| compound | functional | largest shear thickness coupling k2 [%] | largest clamped film e31f [C/m²] | largest harvesting figure [GPa] |
|---|---|---|---|---|
| wurtzite zinc telluride | r2SCAN+rVV10 and r2SCAN | 0.0 | 0.02 | 0 |